Calculated properties

Q: What does PBEsol on r2SCAN geometries give for a PKA on the Ga sublattice of cubic GaP (gallium phosphide) in F-43m (single 14.3 eV recoil event in a 144-atom cell at 0 K, 4-fold P coordination, launched ~3° from [110] and 38° from the vector to a bonded neighbour, initial line of flight passing 0.2 Å from the Ga atom 3.9 Å ahead) (remark: not checked against measurements)?
A: The maximum potential energy along the trajectory relative to the perfect crystal is 9.44 eV.

Q: What does HSE06 on r2SCAN geometries give for a PKA on the O sublattice of InGaZnO4 (IGZO) (layered, ordered Ga/Zn sites, lattice constants b < a < c, 1 Ga + 3 In neighbours, 182 atoms, T = 0 K, PKA direction [-0.05 1 0.05], 39° from the nearest bond direction, impact parameter 0.5 Å on the O atom 3.3 Å along the path, single run with E_PKA = 15.7 eV) (remark: not checked against measurements; may be off, as a trajectory didn't conserve energy well; may depend on the k-points and the cell's size)?
A: The maximum potential energy along the trajectory relative to the perfect crystal is 12.01 eV.